{"compound": "cubic Ba2ZnTeO6", "space_group": "Fm-3m", "method": "r2SCAN+rVV10", "electron band mass [m_e]": 0.25}
{"compound": "monoclinic Ca2MgGaN3", "space_group": "Cm", "method": "r2SCAN, of the electrons alone, at long wavelengths", "refractive index n": 2.379, "n_max − n_min": 0.170}